DFT results

crystal; symmetry; theory; remark; calculated band gap E_g [eV]; experiment
CaGa2P2; P63/mmc; G0W0 with spin-orbit coupling; -; 1.00; -
Ca2PbGeN4; Pmn21; r2SCAN; -; 0.57; -
orthorhombic BWO; Pca21; r2SCANh; -; 3.33; -
Sr3CuNb2O9; C2/m; HSE06; -; 3.92; -
ZnGaON; Pmc21; HSE06; -; 1.78; -
AgFeV2O7; P-1; HSE06; -; 2.73; -
Sr2Sc2(B2O5)(BO3)2; P-1; evGW0; -; 8.34; -
NiAs-type nickel bismuthide; -; PBEsol; -; 0.00; band gap = 0 eV (B8_1, a metal, no gap)
AgInGeSe4; I-4; HSE06 with spin-orbit coupling; -; 1.76; AgInGeSe4 (tetragonal): band gap = 1.58 eV
ordered Mg0.5Zn0.5O; P3m1; HSE06; -; 3.54; Mg0.5Zn0.5O (alloy): band gap = 4.5 eV (film, metastable solid solution)
Pb3TiO5; P21; r2SCANh; -; 3.62; -
Sn3Te4; Cmmm; HSE06; -; 0.00; -
BaPt4As6; C2/c; TASK; -; 0.56; -
YInS3; P21/m; HSE06; -; 3.08; -
Ca3Ac2Sn4; P21/c; r2SCAN; -; 0.19; -
Sc2Pd; Fd-3m; r2SCAN; -; 0.00; -
orthorhombic indium(II) sulfide; -; r2SCAN+rVV10; -; 1.42; band gap = 2.07 eV (β, orthorhombic, indirect)
TlLa4Se3; I4/mmm; PBEsol; -; 0.00; -
Ra5Ta4O15; P-3m1; HSE06; -; 4.68; -
barium carbodiimide; R-3c; G0W0 with spin-orbit coupling; -; 4.15; -
stannite Cu2HgGeTe4; I-42m; HSE06; -; 0.42; -
LaGaTe2; R-3m; HSEsol; -; 0.57; -
CsCuSe2; P21/c; HSE06; -; 1.43; -
AgAlSeS; I212121; HSE06; -; 2.66; -
Er3Fe4Ge4; Immm; r2SCAN; 4f levels left out; 0.00; -
CuMg2AlSe4; I-42m; DD-r2SCANH with spin-orbit coupling; -; 3.21; -
Zn2Sn2SbP3; C2; DD-r2SCANH with spin-orbit coupling; -; 0.96; -
InSe3; P1; DD-RSH-CAM with spin-orbit coupling; -; 1.82; -
marcasite-type ruthenium diphosphide; -; HSE06; -; 1.06; optical gap = 0.8 eV (single crystal, 298 K, contains 0.85 wt% Sn from flux, optical absorption edge)
tetragonal diarsenic pentoxide; -; HSE06; -; 3.79; -
ordered Cd0.2Zn0.8Te; I-4; HSE06; -; 2.00; -
SbTe2Se6; P-1; r2SCAN+rVV10; -; 0.74; -